Simulation summary

crystal & symmetry & case & theory & result \\
\hline
Fe$_2$Pd & Immm & (103) facet & r2SCAN & work function Φ 4.43 eV \\
α-NaAlO2 & R-3m & - & HSE06 & calculated smallest direct band-gap energy E$_g$,dir 6.86 eV \\